β-Ga2O3 (space group C2/m), substitutional Br impurity at the O site (BrO), oxygen site having 3 gallium neighbours, mean distance 1.91 Å, excess of spin-up over spin-down worth 0 μB at charge +3 and 1 μB at charge +2
functional: HSE06
remark: one charge is never the lowest (negative U); the host also self-traps holes; from an extrapolated curve; such barriers missed their lab check, and real ones can be far lower
Marcus capture barrier (hole capture at charge +2): 0.34 eV

perovskite BaTiO3:Si (1 Si_Ti per 8 f.u.), stress-free, space group Cm, pseudocubic axes a ≤ b ≤ c
functional: r²SCAN+rVV10
remark: not checked against measurements; functionals give different forms of the perovskite cell; functionals disagree on how polar it is; includes local shifts around the defects
mean polar displacement of Ti along a: 0.065 Å
mean polar displacement of Ti along b: 0.152 Å
mean polar displacement of Ti along c: 0.152 Å